| formula | system | theory | remark | segregation energy from a substitutional site in bulk Ru (negative if bound) (most stable site) [eV] |
|---|---|---|---|---|
| Co impurity at the (10-13) symmetric tilt boundary with [1-210] tilt axis in hexagonal close-packed Ru | one solute atom per 0.67 nm² | DFT-PBEsol | the same calculation in r2SCAN missed its lab check | -0.27 |